DFT results

Hg₃S₂Te in P6₃mc, #186 by r2SCAN -> elastic constant C44 10.48 GPa, Poisson's ratio (Hill average) 0.381, longitudinal speed of sound in a polycrystal 2.983 km/s, transverse speed of sound in a polycrystal 1.309 km/s, elastic Debye temperature 142.9 K
Na2LiSbTe4 in I-4 by r2SCAN (remark: doubtful: it relaxed to a cell whose proportions differ from the given one's by over 8%) -> hole mass (harmonic mean over directions) 1.331 m_e